Computed values

According to r²SCAN, Y₃AuC (space group Pnma) has an absorption of a small sphere in water (400 to 700 nm) of 21 μm²/μm³ and an absorption of a small sphere in water (700 to 1350 nm) of 7.4 μm²/μm³.

At the r²SCAN level, Ta₆CoAs₂ (space group P6̄2m) shows an absorption of a small sphere in water (400 to 700 nm) of 12 μm²/μm³ and an absorption of a small sphere in water (700 to 1350 nm) of 4.4 μm²/μm³.

According to r²SCAN, MgPd6Pt (space group Fm-3m) has an absorption of a small sphere in water (400 to 700 nm) of 19 μm²/μm³ and an absorption of a small sphere in water (700 to 1350 nm) of 2.6 μm²/μm³.

At the r²SCAN level, YPd₇ (space group Fm3̄m) shows an absorption of a small sphere in water (400 to 700 nm) of 21 μm²/μm³ and an absorption of a small sphere in water (700 to 1350 nm) of 4.6 μm²/μm³.

According to r²SCAN, HfTi₂NbC₄ (space group P2/m) has an absorption of a small sphere in water (400 to 700 nm) of 9.8 μm²/μm³ and an absorption of a small sphere in water (700 to 1350 nm) of 9.1 μm²/μm³.

According to r²SCAN, Sc₂MgRh₄In (space group R3̄m) has an absorption of a small sphere in water (400 to 700 nm) of 20 μm²/μm³ and an absorption of a small sphere in water (700 to 1350 nm) of 5.0 μm²/μm³.

According to r²SCAN, BaTiPt (space group P4/nmm) has an absorption of a small sphere in water (400 to 700 nm) of 19 μm²/μm³ and an absorption of a small sphere in water (700 to 1350 nm) of 6.5 μm²/μm³.

According to r²SCAN, YNiGe2 (space group Cmcm) has an absorption of a small sphere in water (400 to 700 nm) of 16 μm²/μm³ and an absorption of a small sphere in water (700 to 1350 nm) of 6.8 μm²/μm³.

According to r²SCAN, Ca₂Ir₅Si₄ (space group Fmmm) has an absorption of a small sphere in water (400 to 700 nm) of 19 μm²/μm³ and an absorption of a small sphere in water (700 to 1350 nm) of 5.0 μm²/μm³.

At the r²SCAN level, TiVMn (space group Imma) shows an absorption of a small sphere in water (400 to 700 nm) of 11 μm²/μm³ and an absorption of a small sphere in water (700 to 1350 nm) of 3.3 μm²/μm³.

According to r²SCAN, Cu₃Ag (space group Cmmm) has an absorption of a small sphere in water (400 to 700 nm) of 30 μm²/μm³ and an absorption of a small sphere in water (700 to 1350 nm) of 0.93 μm²/μm³.

At the r²SCAN+rVV10 level, BiP (bismuth phosphide) (space group C2/m) shows an absorption of a small sphere in water (400 to 700 nm) of 15 μm²/μm³ and an absorption of a small sphere in water (700 to 1350 nm) of 3.4 μm²/μm³.

At the r²SCAN level, PdIn (space group P2₁3) shows an absorption of a small sphere in water (400 to 700 nm) of 18 μm²/μm³ and an absorption of a small sphere in water (700 to 1350 nm) of 5.1 μm²/μm³.

According to r²SCAN, HfPdZn₂ (space group F4̄3m) has an absorption of a small sphere in water (400 to 700 nm) of 18 μm²/μm³ and an absorption of a small sphere in water (700 to 1350 nm) of 4.3 μm²/μm³.

According to r²SCAN, Y₂Pd₂In (space group Cmmm) has an absorption of a small sphere in water (400 to 700 nm) of 20 μm²/μm³ and an absorption of a small sphere in water (700 to 1350 nm) of 6.3 μm²/μm³.

At the r²SCAN level, Y₂Pd₂Bi (space group P4/mbm) shows an absorption of a small sphere in water (400 to 700 nm) of 16 μm²/μm³ and an absorption of a small sphere in water (700 to 1350 nm) of 5.2 μm²/μm³.

At the r²SCAN level, Pd₂Au₃Sn₂ (space group C2/m) shows an absorption of a small sphere in water (400 to 700 nm) of 19 μm²/μm³ and an absorption of a small sphere in water (700 to 1350 nm) of 4.0 μm²/μm³.

According to r²SCAN, Ag₆Au₂Zn (space group C2/m) has an absorption of a small sphere in water (400 to 700 nm) of 34 μm²/μm³ and an absorption of a small sphere in water (700 to 1350 nm) of 1.2 μm²/μm³.

At the r²SCAN level, Ca₄RhIn (space group C2/c) shows an absorption of a small sphere in water (400 to 700 nm) of 32 μm²/μm³ and an absorption of a small sphere in water (700 to 1350 nm) of 6.0 μm²/μm³.

At the r²SCAN level, Y₄GaAl₁₂ (space group Im3̄m) shows an absorption of a small sphere in water (400 to 700 nm) of 11 μm²/μm³ and an absorption of a small sphere in water (700 to 1350 nm) of 3.2 μm²/μm³.

At the r²SCAN level, TiRh₆Al (space group P4/mmm) shows an absorption of a small sphere in water (400 to 700 nm) of 8.6 μm²/μm³ and an absorption of a small sphere in water (700 to 1350 nm) of 2.6 μm²/μm³.

According to r²SCAN, V5Ru6Rh (space group Immm) has an absorption of a small sphere in water (400 to 700 nm) of 5.8 μm²/μm³ and an absorption of a small sphere in water (700 to 1350 nm) of 2.4 μm²/μm³.

According to r²SCAN, Zr5Pb3Se (space group P63/mcm) has an absorption of a small sphere in water (400 to 700 nm) of 12 μm²/μm³ and an absorption of a small sphere in water (700 to 1350 nm) of 5.5 μm²/μm³.

At the r²SCAN+rVV10 level, Pb₂SbAt (space group R3̄m) shows an absorption of a small sphere in water (400 to 700 nm) of 7.3 μm²/μm³ and an absorption of a small sphere in water (700 to 1350 nm) of 1.3 μm²/μm³.

According to r²SCAN, Ca₂Pd₂Sb (space group C2/c) has an absorption of a small sphere in water (400 to 700 nm) of 22 μm²/μm³ and an absorption of a small sphere in water (700 to 1350 nm) of 5.9 μm²/μm³.

At the r²SCAN level, RbCuCoSe₃ (space group P2₁/m) shows an absorption of a small sphere in water (400 to 700 nm) of 19 μm²/μm³ and an absorption of a small sphere in water (700 to 1350 nm) of 4.7 μm²/μm³.

According to r²SCAN, ZrTa₂Tc₃ (space group P4/mmm) has an absorption of a small sphere in water (400 to 700 nm) of 6.6 μm²/μm³ and an absorption of a small sphere in water (700 to 1350 nm) of 5.4 μm²/μm³.

According to r²SCAN, Ca2MgZn (space group P4/mmm) has an absorption of a small sphere in water (400 to 700 nm) of 34 μm²/μm³ and an absorption of a small sphere in water (700 to 1350 nm) of 7.1 μm²/μm³.

At the r²SCAN level, BaMnRuAs₂ (space group I4̄m2) shows an absorption of a small sphere in water (400 to 700 nm) of 17 μm²/μm³ and an absorption of a small sphere in water (700 to 1350 nm) of 7.2 μm²/μm³.

At the r²SCAN level, Mg₆AlBi (space group Amm2) shows an absorption of a small sphere in water (400 to 700 nm) of 6.8 μm²/μm³ and an absorption of a small sphere in water (700 to 1350 nm) of 1.9 μm²/μm³.

At the r²SCAN level, Au₄BiSb (space group F4̄3m) shows an absorption of a small sphere in water (400 to 700 nm) of 9.1 μm²/μm³ and an absorption of a small sphere in water (700 to 1350 nm) of 4.9 μm²/μm³.

At the r²SCAN level, antiperovskite Ca₃GeN shows an absorption of a small sphere in water (400 to 700 nm) of 7.7 μm²/μm³ and an absorption of a small sphere in water (700 to 1350 nm) of 19 μm²/μm³.